When SnGe3Si6 (Imm2) (+3% biaxial strain in the (100) plane) is calculated with r²SCAN, the energy relative to the unstrained structure is 22.57 meV atom⁻¹ and the mean in-plane stress (negative in compression) is 5.215 GPa.